First-principles data

Within r2SCAN, NiCrO₂(100) surface [P2₁/m] is found to have a surface energy γ of 1.11 J/m².

Within r2SCAN, Ta₃AlC(130) surface [Cmcm] is found to have a surface energy γ of 2.32 J/m².

The (20-21) surface of AlHf3N2 [P63/mmc] was studied in r2SCAN, where its surface energy γ equals 1.93 J/m².

Within r2SCAN, the (103) surface of Pd3PbSn5 [P4/nmm] is found to have a surface energy γ of 0.58 J/m².

Within r²SCAN+rVV10, Sr₂CaMoO₆(112̄) surface [P2₁/c] is found to have a surface energy γ of 1.21 J/m².

Within r²SCAN+rVV10, Mg₃Si₂Se₆(0001) surface [P3̄1c] is found to have a surface energy γ of 0.55 J/m².

lanthanum nickel carbide(102) surface [Amm2] (non-spin-polarized) was studied in PBEsol, where its surface energy γ equals 1.30 J/m².

Within r2SCAN, NiPd₃AlSi₃(101̄1) surface [R3] (non-spin-polarized) is found to have a surface energy γ of 0.88 J/m².

Within r²SCAN+rVV10, La₂Zn₃Cl₁₂(010) surface [C2/c] (alternative termination) is found to have a surface energy γ of 0.31 J/m².

CsGa₄O(OH)₃F₈(201̄) surface [P1] was studied in r2SCAN, where its surface energy γ equals 0.65 J/m².

TiIr₄Ga₃(110) surface [Im3̄m] was studied in r2SCAN, where its surface energy γ equals 1.30 J/m².

Within r2SCAN, Ta₃WSi₂(100) surface [Fmm2] is found to have a surface energy γ of 2.83 J/m².

Co₂₀B₇(103) surface [I4] was studied in r2SCAN, where its surface energy γ equals 2.70 J/m².

Within r2SCAN, tetragonal hafnium oxide(102) surface is found to have a surface energy γ of 1.48 J/m².

Within r2SCAN, NiCuGa₃(011̄1) surface [P3m1] (non-spin-polarized) is found to have a surface energy γ of 1.09 J/m².

CuBe₅O₆(101) surface [P4₂/mmc] was studied in r²SCAN+U, where its surface energy γ equals 1.59 J/m².

Within r2SCAN, Al₂Ti₄N₃(011̄3) surface [P3̄m1] is found to have a surface energy γ of 1.44 J/m².

Pd₅Pb₃(021) surface [Pmmn] was studied in r2SCAN, where its surface energy γ equals 0.89 J/m².

The (210) surface of RbNaTlGaF6 [F-43m] was studied in r2SCAN, where its surface energy γ equals 0.52 J/m².

Within r²SCAN+rVV10, molybdenum trisulfide(010) surface [Ama2] (remark: perhaps lowered by a distortion) is found to have a surface energy γ of 0.15 J/m².

Within r2SCAN, the (211) surface of MgAuGa [F-43m] is found to have a surface energy γ of 0.89 J/m².

Sc₂ZrO₄(130) surface [Cmcm] was studied in r2SCAN, where its surface energy γ equals 1.22 J/m².

ordered Ga₀.₃₇₅Al₀.₆₂₅Sb(110) surface [P4̄] was studied in r²SCAN+rVV10, where its surface energy γ equals 0.74 J/m².

TiAu₂(110) surface [I4/mmm] was studied in r2SCAN, where its surface energy γ equals 1.33 J/m².